DFT results

r²SCAN predicts that the (11-20) surface of MnPtAl [P63/mmc] (4.3 Å film) has an electron work function of 4.7 eV.
HSEsol predicts that PRu2SiSr(100) surface [I4mm] (4.1 Å thick film) has an electron work function of 4.0 eV.
HSE06 predicts that the (100) facet of cobalt titanium sulfide (CoTi2S4) [C2/m] (16.4 Å thick film) (remark: doubtful) has an electron work function of 2.9 eV.
HSE12s predicts that the (11-20) facet of calcium nickel copper silicide (Ca2Ni3CuSi2) [P3m1] (6.0 Å thick film) has an electron work function of 3.6 eV.
PBEsol gives a (11-20) film of HgSnBi2 (about 9 Å thick ({110} on the underlying cubic axes)) an electron work function of 4.4 eV.
MGGAC predicts that a (001) film of YAl (about 11 Å thick) has an electron work function of 3.5 eV.
r²SCAN+SOC predicts that the (001) facet of lanthanum iridium boride (LaIr4B4) [P42/n] (5.9 Å thick film) has an electron work function of 4.3 eV.
PBEsol predicts that intermetallic AuCu4(110) surface [I4/m] (16.5 Å thick film) has an electron work function of 4.4 eV.
r²SCAN+D3(BJ)+SOC gives intermetallic La5YIn6(010) surface [Immm] (7.7 Å thick film) an electron work function of 3.7 eV.
HSE06 predicts that intermetallic Au4Al(010) surface [Cmmm] (19.5 Å thick film) has an electron work function of 4.9 eV.
optPBE-vdW predicts that the (100) surface of Lu2Ni2In [P4/mbm] (3.6 Å film) (remark: doubtful) has an electron work function of 3.2 eV.
HSE06 gives intermetallic Co2Pd6Ni(100) surface [Fmmm] (5.7 Å thick film) an electron work function of 4.7 eV.